Within a collision-limit estimate on CCSD(T)//PBE0-D3(BJ), the gas-phase reaction Ge(NH2)(NMe2)3 → Ge(NMe2)3 + NH2 (remark: not checked against measurements) is found to have an upper-bound log10 k(p→∞) at 200 °C, with k in s⁻¹ of -21.3, an upper-bound log10 k(p→∞) at 300 °C, with k in s⁻¹ of -14.3 and an upper-bound log10 k(p→∞) at 400 °C, with k in s⁻¹ of -9.5.